Simulation summary

1. C40 TaSi2(0001) surface (space group P6222), thickness t = 11.0 Å: PBEsol (remark: doubtful: it includes the strain energy of another functional's geometry) surface energy σ 2.65 J/m^2
2. Pt2GeSi (space group Pmc21): PBE density of states N(E) averaged over approximately EF ± 0.4 eV 0.260 states/eV per atom
3. CoAuIn2Al2 (space group R-3m): r2SCAN min. optical phonon freq. at Γ (imag. as negative) 76.47 cm^-1
4. In2GaP3 (space group P3m1), (11-20) surface, 6.1 Å film: PBEsol electron affinity 4.78 eV
5. GaAl4As3Sb2 (space group Cm), neutral aluminum self-interstitial, 30-atom host supercell: PBE (remark: doubtful) net spin magnetisation per cell 0.029 Bohr magnetons, max. atomic spin moment ms 0.001 Bohr magnetons
6. Y2Ru3Co (space group R-3m), neutral ruthenium-on-cobalt antisite defect, 24-atom cell, chemical potentials of the pure elements: MACE-MPA-0 (machine-learned potential) energy of formation -0.02 eV
7. WSeS, arsenic substituting for selenium in a sheet, 14.3% As substitution: HSE06 (remark: doubtful: the k-mesh, or the interpolation on it, may be too coarse) work function 5.60 eV
8. Ta2W3Mo (space group Cmm2): EAM (force field) B0 259 GPa
9. rhombohedral Bi (space group R-3m): r2SCAN density of states N(E) averaged over approximately EF ± 0.2 eV 0.075 states/eV per atom
10. MgZnO2 (space group P3m1), (11-20) surface, 8.2 Å film: PBEsol theoretical VBM–CBM gap 2.12 eV; vs measured: Mg0.5Zn0.5O (alloy): band gap = 4.5 eV (film, metastable solid solution)
11. ilmenite NiTiO3(0001) surface (space group R-3), thickness t = 4.6 Å: PBE magnetization M 0.40 Bohr magnetons per atom
12. HfZrTiN3 (space group P3m1), lead substituting for hafnium, substituted fraction x = 1/4: r2SCAN density of states N(E) averaged over approximately EF ± 0.4 eV 0.309 states/eV per atom